First-principles data

Calculations on rhombohedral Ge1 Hf1 Mg2 O6 in #146 (uniaxial ε_[0001] = +3.6%, ε⊥ = 0) with GGA-PBEsol yield a hole mass (harmonic mean over directions) of 1.532 m_e, an energy relative to the unstrained cell of 9.198 meV/atom and a uniaxial stress, positive in tension of 8.126 GPa.
Calculations on rhombohedral Bi1 Cs1 S1 Se1 in #160 (+1.6% biaxial strain parallel to (0001), zero out-of-plane strain) with r2SCAN+SOC yield a hole mass (harmonic mean over directions) of 0.892 m_e, an energy relative to the unstrained cell of 4.012 meV/atom and a mean in-plane stress, positive in tension of 1.194 GPa.
With GGA-PBEsol, we obtain for tetragonal ordered Zr0.5Ti0.5O2 in #113 (uniaxial ε_[001] = +2%, ε⊥ = 0) a hole mass (harmonic mean over directions) of 2.214 m_e, an energy relative to the unstrained cell of 6.218 meV/atom and a uniaxial stress, positive in tension of 8.940 GPa.
With SCAN, we obtain for tetragonal Ag2 Mg1 O4 Si1 in #82 (6 GPa) (remark: doubtful) a hole mass (harmonic mean over directions) of 2.394 m_e.
Calculations on orthorhombic B1 O2 Se1 Y1 in #36 (+1.2% [010] uniaxial strain) with AM05 (remark: doubtful) yield a hole mass (harmonic mean over directions) of 0.692 m_e.
Calculations on trigonal ordered Mg0.5Cd0.25Zn0.25S in #156 (-1.2% (0001) biaxial strain) with GGA-PBEsol yield a hole mass (harmonic mean over directions) of 0.613 m_e, an energy relative to the unstrained cell of 2.327 meV/atom and a mean in-plane stress, positive in tension of -1.304 GPa.
Calculations on cubic cesium lead trichloride in #221 (in the CsPbBr3 lattice) with GGA-PBEsol yield a hole mass (harmonic mean over directions) of 0.256 m_e.
Calculations on monoclinic scandium pyrogermanate in #15 with mBJ (remark: doubtful) yield a hole mass (harmonic mean over directions) of 3.903 m_e.
Calculations on triclinic C10H24Cu2N4O8 in #2 (4 GPa) with HSE06+D3(BJ) (remark: not the ground state; doubtful) yield a hole mass (harmonic mean over directions) of 2.018 m_e.
Calculations on monoclinic Br6 C2 Zn1 in #14 (2 GPa) with rVV10 yield a hole mass (harmonic mean over directions) of 0.899 m_e.
With r²SCAN, we obtain for MgBeZn4S6 in Cm (-1% uniaxial strain along [100]) a hole mass (harmonic mean over directions) of 0.645 m_e, an energy relative to the unstrained cell of 0.617 meV/atom and a uniaxial stress, positive in tension of -0.956 GPa.
With rVV10, we obtain for C6H3Cl3 in C2/c (-1.6% biaxial strain in the (001) plane) a hole mass (harmonic mean over directions) of 1.769 m_e, an energy relative to the unstrained cell of 0.619 meV/atom and a mean in-plane stress, positive in tension of -0.455 GPa.
Calculations on triclinic C4H5N3O5 in #2 (1 GPa) with r2SCAN+D3(BJ) (remark: doubtful) yield a hole mass (harmonic mean over directions) of 3.108 m_e.
Calculations on triclinic As1 F4 in #1 with vdW-DF-C09 (remark: doubtful) yield a hole mass (harmonic mean over directions) of 5.504 m_e.
With rVV10, we obtain for triclinic C34H54Se2 in #2 a hole mass (harmonic mean over directions) of 2.782 m_e.
Calculations on rhombohedral ordered In0.6Al0.4P0.6As0.4 in #160 (-2.4% (0001) biaxial strain) with GGA-PBEsol yield a hole mass (harmonic mean over directions) of 0.173 m_e, an energy relative to the unstrained cell of 13.18 meV/atom and a mean in-plane stress, positive in tension of -3.691 GPa.